We ran r2SCAN+rVV10 on a surface W atom (bonded to 10 W, and to O of the adsorbate; level with the adsorbate-free surface's top heavy atom; one of 2 alike) beside reacted SOCl2 (split into S (on W), O (on W) and 2 × Cl (on W)) on clean W(110) (adsorption density 0.88 nm⁻²) (remark: other products may be lower) and found that its shortest W–W bond length is 2.66 angstrom, its largest bond length d(W–W) is 3.17 angstrom and its tungsten–oxygen bond distance to the adsorbate is 2.02 angstrom.